Simulation summary

1. tetragonal Cu1 Pd5 Ti2 (I4/mmm): PET-OMat-S (machine-learned potential) (remark: doubtful: the cell and its end members may not have kept one structure) ΔH_mix relative to TiPd3 (Pm-3m) and TiCu3 (Pm-3m) -7.699 meV atom⁻¹